compound, system, method, remark, initial-state O 1s binding-energy shift (relative to its element's mean in the defect-free film) [eV], initial-state O 1s binding-energy shift (relative to the same atom without the defect) [eV]
amorphous InGaZnO4 of low density (5.53 g/cm³), "O atom (bonded to 1 In and 3 Zn; 2.90 Å from the defect) at interstitial H (charge -1; as H on metal; nearest metals In at 2.0 Å, In at 2.0 Å, Zn at 2.4 Å, Zn at 2.9 Å and In at 3.1 Å)", r2SCAN meta-GGA, "not checked against measurements; a learned potential made the glass; usually not the lowest form at this charge; without the cell's charged background, about 0.2 eV higher per unit of positive charge; with the core hole its sign may differ", 0.10, -0.02